BaNd2S4 (Pnma): theory against experiment

### Density
| source | value | notes |
|---|---|---|
| HSE06 hybrid DFT | 4.77 g/cm³ | calculated |
| r2SCAN meta-GGA | 4.75 g/cm³ | calculated |
| r²SCAN+rVV10 | 4.91 g/cm³ | calculated |
| expt. | 4.83 g/cm³ | CaFe2O4 type, X-ray density |